Hg₃MgS₂Se₂ (space group Cmm2) by DFT (LDA) → energy of formation -0.49 eV per atom
HgZn₃SSe₃ (space group Cm) by DFT-r2SCAN → lowest optical phonon at the zone centre (negative if imaginary) 27.53 cm⁻¹
TiSiO₄ (space group P2/c) by DFT-r2SCAN (remark: doubtful) → mean electron mass 1.72 electron masses
CdN6 (space group C2) by DFT-PBEsol (remark: doubtful) → hole mass (harmonic mean over directions) 2.752 m_e
Zn₄S₂SeTe (space group Pm) by DFT-r2SCAN → lattice constant a 6.537 Å, lattice constant b 3.987 Å, lattice constant c 6.893 Å, density 4.919 g/cm³, mean distance to the nearest neighbour 2.390 Å, β of the conventional cell 90.06 °
Li₃AlP₂ (space group Ibam) by PET-OMAD-S (machine-learned potential) → shear modulus (Hill average) 20.09 GPa, Young's modulus (Hill average) 52.03 GPa, Poisson's ratio (Hill average) 0.295, longitudinal speed of sound in a polycrystal 6.025 km/s, transverse speed of sound in a polycrystal 3.251 km/s, elastic Debye temperature 428.9 K
CuAg2Al3O6 (space group C2/m) by DFT-r2SCAN → energy of formation -2.25 eV per atom
PbSnSeTe (space group Amm2), -1% biaxial strain parallel to (010) by DFT (LDA) (remark: doubtful: the gap is so narrow that the bands may be crossed or inverted) → computed smallest direct gap 0.419 eV
ScNiCu (space group Imma) by PET-OMat-S (machine-learned potential) → lowest optical phonon at the zone centre (negative if imaginary) 96.76 cm⁻¹
YSc₂InN₄ (space group Pmmm), biaxially strained by +2.25% in the (010) plane, cell otherwise fixed by sX-LDA → computed smallest direct gap 1.512 eV
W₃Mn (space group Cmmm) by SevenNet-l3i5 (machine-learned potential) (remark: doubtful: it relaxed to a cell whose proportions differ from the given one's by over 8%) → bulk modulus 314 GPa
ZnSnSb₂ (space group I-42d), biaxially strained by +1.5% in the (110) plane, cell otherwise fixed by GAM (remark: without LO-TO splitting) → top optical phonon 162 cm⁻¹